Calculated properties

| Crystal | Symmetry | Theory | Remark | Alloy formation enthalpy from the P-3m1 parent compounds LiRhS2 and CuRhS2 [meV atom⁻¹] |
|---|---|---|---|---|
| rhombohedral Rh3Cu2LiS6 | R-3 | GGA-PBEsol | doubtful: the cell and its end members may not have kept one structure | 3.954 |